Calculated properties

formula; case; theory; remark; transition-state energy (relative to the separated reactants) [eV]; activation barrier (from the adsorbed state) [eV]; shift of the transition-state energy by the inhibitor (inhibited less uninhibited surface, each at its best site) [eV]; reaction energy (from the separated reactants to the adsorbed products) [eV]; reaction energy (from the separated reactants to the separated products) [eV]
a-SiO2 with an OH site density of 4.1 sites/nm²; "reaction O-H* + MoCl5 → O-MoCl4* + HCl at a full inhibitor layer of butyl(dimethylamino)dimethylsilane (bound by SiMe2(nBu)(NMe2) + H* → SiC6H15* + C2H7N; 2.1 per nm²), less one molecule per cell,, lateral cell area: 1.45 nm²"; r²SCAN+rVV10; "not checked against measurements; one patch of a glass that a learned potential made; the slab has a lower form"; -0.01; 0.66; 0.40; -0.61; -0.25